diamond-cubic Ge (space group Fd-3m), Au on Ge's site, charge -1
functional: DFT-HSE06
remark: rough, as its electronic state depends on the k-points; the force constants are rough
Au–Ge stretching force constant for the 4 nearest Ge neighbors: 6.6 eV/Å²